Simulation summary

According to r2SCAN+D3(BJ)-ATM, the neutral Cu interstitial in Ba$_4$Au$_2$AsP (space group P2/m) (relative to the pure elements, supercell of 32 atoms) has a formation enthalpy of 0.73 eV.
At the optB86b-vdW level, an Au substitutional on Pd (4-fold site) in La$_2$Pd$_3$AgP$_4$ (space group C222) (sublattice concentration 1/9) (remark: doubtful: it includes the strain energy of another functional's geometry) shows a substitution energy of 0.77 eV.